[rev-vdW-DF2] clean monoclinic HfO2(-111), ordered monolayer of the phosphonic acid C18H39O3P (R-PO(OH)2 → RPO3H* + H*, R = octadecyl, H* on a surface anion), 2.29 molecules per nm², 1 per cell (remark: not checked against measurements; protons moved, so the layer isn't quite the equation's product): SAM formation energy per molecule vs the unfunctionalized surface and gas-phase precursor (negative if exothermic) = -4.94 eV, ΔE_rxn per unit area (vs uncoated surface + gas, negative if exothermic) = -11.3 eV/nm²
[r2SCAN+rVV10 on rev-vdW-DF2 geometries] Cu(100) (clean surface), ordered monolayer of the carboxylic acid C19H38O2 (R-COOH → RCOO* + ½ H2, R = octadecyl), 3.94 molecules per nm², 1 per cell (remark: not checked against measurements): SAM formation energy per molecule vs the unfunctionalized surface and gas-phase precursor (negative if exothermic) = -2.73 eV, work function of the surface without the monolayer = 4.66 eV
[rev-vdW-DF2] W(110) (clean surface), ordered monolayer of the carboxylic acid C7H6O2 (R-COOH → RCOO* + ½ H2, R = phenyl), 4.04 molecules per nm², 2 per cell (remark: not checked against measurements): SAM formation energy per molecule vs the unfunctionalized surface and gas-phase precursor (negative if exothermic) = -2.48 eV, ΔE_rxn per unit area (vs uncoated surface + gas, negative if exothermic) = -10.0 eV/nm², work function of the surface without the monolayer = 5.08 eV
[BEEF-vdW on rev-vdW-DF2 geometries] clean monoclinic ZrO2(-111), ordered monolayer of the thiol C11H24S (R-SH → RS* + H*, R = undecyl, H* on a surface anion), 4.51 molecules per nm², 2 per cell (remark: not checked against measurements; protons moved, so the layer isn't quite the equation's product): SAM formation energy per molecule vs the unfunctionalized surface and gas-phase precursor (negative if exothermic) = -1.23 eV
[r2SCAN+rVV10 on rev-vdW-DF2 geometries] bare (0001)-oriented α-Al2O3 substrate, ordered monolayer of the phosphonic acid C6H7O3P (R-PO(OH)2 → RPO3H* + H*, R = phenyl, H* on a surface anion), 2.56 molecules per nm², 1 per cell (remark: not checked against measurements; protons moved, so the layer isn't quite the equation's product; includes a rearrangement of the surface): SAM formation energy per molecule vs the unfunctionalized surface and gas-phase precursor (negative if exothermic) = -4.93 eV
[rev-vdW-DF2] bare Ru(0001), ordered monolayer of the thiol C11H22S (R-SH → RS* + ½ H2, R = undec-10-enyl), 5.29 molecules per nm², 1 per cell (remark: not checked against measurements): SAM formation energy per molecule vs the unfunctionalized surface and gas-phase precursor (negative if exothermic) = -2.93 eV, ΔE_rxn per unit area (vs uncoated surface + gas, negative if exothermic) = -15.5 eV/nm², work function of the surface without the monolayer = 5.35 eV
[rev-vdW-DF2] Co(0001) (clean surface), ordered monolayer of the thiol C4H10S (R-SH → RS* + ½ H2, R = butyl), 5.44 molecules per nm², 2 per cell (remark: not checked against measurements): SAM formation energy per molecule vs the unfunctionalized surface and gas-phase precursor (negative if exothermic) = -1.97 eV, ΔE_rxn per unit area (vs uncoated surface + gas, negative if exothermic) = -10.7 eV/nm², work function of the surface without the monolayer = 5.23 eV
[rev-vdW-DF2] α-quartz SiO2(0001) with 9.7 geminal silanols per nm², ordered monolayer of the aminosilane C16H34F3NSi (O-H* + R-SiMe2(NMe2) → O-SiMe2R* + HNMe2, R = 12,12,12-trifluorododecyl), 2.44 molecules per nm², 2 per cell (remark: not checked against measurements): SAM formation energy per molecule vs the unfunctionalized surface and gas-phase precursor (negative if exothermic) = -1.27 eV, ΔE_rxn per unit area (vs uncoated surface + gas, negative if exothermic) = -3.1 eV/nm²
[rev-vdW-DF2] bare Mo(110), ordered monolayer of the sulfonic acid C8H18O3S (R-SO3H → RSO3* + ½ H2, R = octyl), 3.58 molecules per nm², 1 per cell (remark: not checked against measurements): SAM formation energy per molecule vs the unfunctionalized surface and gas-phase precursor (negative if exothermic) = -3.03 eV, ΔE_rxn per unit area (vs uncoated surface + gas, negative if exothermic) = -10.8 eV/nm², work function of the surface without the monolayer = 4.86 eV
[optB88-vdW on rev-vdW-DF2 geometries] clean (101) facet of anatase-phase TiO2, ordered monolayer of the carboxylic acid C5H10O2 (R-COOH → RCOO* + H*, R = butyl, H* on a surface anion), 5.17 molecules per nm², 2 per cell (remark: not checked against measurements; protons moved, so the layer isn't quite the equation's product): SAM formation energy per molecule vs the unfunctionalized surface and gas-phase precursor (negative if exothermic) = -1.73 eV
[BEEF-vdW on rev-vdW-DF2 geometries] bare Au(111), ordered monolayer of the thiol C6HF5S (R-SH → RS* + ½ H2, R = pentafluorophenyl), 3.92 molecules per nm², 2 per cell (remark: not checked against measurements; without the metal adatoms that real thiolates bind; without the herringbone reconstruction): SAM formation energy per molecule vs the unfunctionalized surface and gas-phase precursor (negative if exothermic) = -0.13 eV
[r2SCAN+rVV10 on rev-vdW-DF2 geometries] H/Si(111) (1 ML, on-top sites), ordered monolayer of the alkene C20H40 (Si-H* + R-CH=CH2 → Si-CH2CH2R*, R = octadecyl), 3.91 molecules per nm², 2 per cell (remark: not checked against measurements): SAM formation energy per molecule vs the unfunctionalized surface and gas-phase precursor (negative if exothermic) = -2.99 eV
[BEEF-vdW on rev-vdW-DF2 geometries] bare monoclinic WO3(001), ordered monolayer of the thiol C6H6S (R-SH → RS* + H*, R = phenyl, H* on a surface anion), 1.84 molecules per nm², 1 per cell (remark: not checked against measurements; protons moved, so the layer isn't quite the equation's product): SAM formation energy per molecule vs the unfunctionalized surface and gas-phase precursor (negative if exothermic) = -0.70 eV